Formula & Symmetry & Case & Functional & Result \\
\hline
TiAu$_{4}$ & I4/m & (100) slab, 6.5-Å-thick slab & r²SCAN+SOC & mean density of states in a window of roughly ±0.2 eV centred on E$_{F}$ 0.691 states/eV per atom \\
ZnBi$_{2}$O$_{6}$ & P-31m & - & DFT-PBEsol & formation enthalpy -0.88 eV/atom \\